| formula | space group | case | functional | remark | result |
|---|---|---|---|---|---|
| rutile TiO2 with 4 F for O and 1 Ti vacancy in 16 formula units | - | lowest arrangement found, stress-free, space group P1, the ideal rutile cell's axes a ≤ b, single domain at 0 K and fixed strain | DFT (LDA) | the same calculation in r2SCAN+rVV10 missed its lab check; the cell is polar, so this may be a frozen ferroelectric's response; undoped rutile TiO2 comes out much too soft | lowest principal static permittivity 112; middle principal static permittivity 115; highest principal static permittivity 183 |
| isolated neutral Ar–Ta atom pair | - | zero of energy at infinitely separated atoms, lowest electronic state obtained | scalar-relativistic MP2 | not checked against measurements; lacks spin-orbit coupling, which matters here | interaction energy (2.8 Å apart) 0.229 eV; interaction energy (3 Å apart) 0.135 eV; interaction energy (3.25 Å apart) 0.058 eV; interaction energy (3.5 Å apart) 0.012 eV |
| Co (bulk) | P63/mmc | etch reaction Co(s) + Htfac(g) → Co(tfac)(g) + 0.5 H2(g) (tfac = trifluoroacetylacetonate) | r²SCAN+rVV10 | - | overall reaction energy per atom removed 2.78 eV |
| exchange reaction MoO2Br2(g) + SiH2I2(g) → MoO2BrI(g) + SiH2BrI(g) | - | - | transition-state theory with Eckart tunneling on r²SCAN-D4//ωB97X-D3(BJ) | not checked against measurements | log10 of the rate constant in cm³ molecule⁻¹ s⁻¹ (100 °C, high-pressure limit) -29.6; log10 of the rate constant in cm³ molecule⁻¹ s⁻¹ (200 °C, high-pressure limit) -26.6; log10 of the rate constant in cm³ molecule⁻¹ s⁻¹ (300 °C, high-pressure limit) -24.7; log10 of the rate constant in cm³ molecule⁻¹ s⁻¹ (400 °C, high-pressure limit) -23.3 |
| intermetallic Mo3Al | Pm-3n, #223 | H bound to the Al vacancy, Al vacancy creation plus H insertion beside 3 Mo, chemical potentials set by H2 gas and pure aluminum | PBEsol on rescaled r²SCAN geometries | not checked against measurements | solution energy (without zero-point energy) 3.10 eV; solution energy (with zero-point energy from r2SCAN) 3.14 eV |
| aqueous Si(OSiH3)F2-OSiH3 + HF2⁻ reaction (Si–O cleavage, SiO2 cluster model) | - | microsolvated by 3 extra waters, 1 mol/L etchant, associative route | PBE0-D3(BJ)/SMD//B3LYP-D4 | this method missed its lab check; the change with temperature is unreliable | log10 of the Eyring rate per bond in s⁻¹ (80 °C, 1 mol/L of etchant) 5.3 |
| dissociative electron attachment to gas-phase SiH3(SH) forming SH⁻ and SiH3 | - | - | CCSD(T)//ωB97X-D3(BJ) | not checked against measurements | thermochemical threshold energy at 0 K 1.44 eV |
| SiMe3(NMe2) adsorbed on fluorinated α-Al2O3(0001), with 15.3 bridging F per nm² | - | molecularly adsorbed at 0.73 per nm² | HSE06-D3//r²SCAN+rVV10 | not checked against measurements | adsorption energy (negative if bound) -0.58 eV |
| AsH3⁺ + Al + 2e⁻ fragmentation channel of gas-phase Al(AsH3) under electron ionization | - | - | PBE0-D3(BJ)//ωB97X-D3(BJ) | not checked against measurements | thermochemical threshold energy at 0 K 10.04 eV |
| otherwise Cl-covered Si(001)-2×1 | - | reaction Si2H6(g) → Si2H5* + H* (dissociative adsorption) at the two atoms of one dimer (bare Si and bare Si), 2.36 nm² cell | HSE06-D3(BJ)//r²SCAN+rVV10 with a CCSD(T) cluster correction | r2SCAN+rVV10 missed its lab check on barriers | activation barrier (from the adsorbed state) 0.34 eV; transition-state energy (relative to the separated reactants) -0.36 eV; reverse barrier 2.13 eV |
| gaseous Sb(SiH3)2 | - | name: bis(silyl)antimony | ωB97X-D3(BJ) | - | Sb-Si distance (center to ligand) 2.527 Å; Si-Sb-Si angle 86 degrees |
| KZrS2 (potassium zirconium sulfide) | R-3m, #166 | r2SCAN-relaxed structure | DFT (r2SCAN) | the lattice has imaginary phonons at 295 K in one or more functionals | product ρλ of resistivity and mean free path (constant mean free path, along a) 13.7 ×10⁻¹⁶ Ω m²; product ρλ of resistivity and mean free path (constant mean free path, along c) 226 ×10⁻¹⁶ Ω m²; product ρλ of resistivity and mean free path (constant mean free path, from the conductivity's mean over directions) 20.0 ×10⁻¹⁶ Ω m² |
| O-site N in amorphous In-Ga mixed oxide ([In]:[Ga] = 1:1) | - | O site originally coordinated by Ga (1.83 Å) and two In (2.11 and 2.16 Å) | HISS | a learned potential made the glass; not checked against measurements, and a related check on crystals missed; a single hole may be bound too weakly; one site in one model | effective correlation energy U 0.33 eV |
| [Mn(H2O)6]²⁺ + C3H4N2 ⇌ [Mn(C3H4N2)(H2O)5]²⁺ + H2O in water | - | ligand, in any protonation state: imidazole | ωB97M-V/SMD//B3LYP-D4 with 12 explicit outer waters | this method missed its lab check; the method's mean absolute error on like measurements is 1.8 log units | log10 of the binding constant at 25 °C 2.0; standard Gibbs energy of reaction at 25 °C -11.3 kJ/mol |
| Hf0.5Zr0.5O2:Ti (Pca2₁, Ti on 6.25% of cation sites) | - | (001) thin film, in-plane biaxial strain +1%, one Hf15Zr15Ti2O64 quasirandom supercell, homogeneous ferroelectric switching along the Pbcm path in which O²⁻ penetrates the cation planes | r²SCAN+rVV10 | - | mean travel of the anions relative to the cations 0.728 Å; effective charge of an anion over its travel -2.06 e |
| pre-reactive complex for gas-phase ligand exchange between SiBr4 and AlCl3 to form SiBr3Cl and AlBrCl2 | - | spin multiplicity 1 | ωB97M-V//ωB97X-D3(BJ) | not checked against measurements | enthalpy at 298 K relative to the separated reactants -33.6 kJ/mol |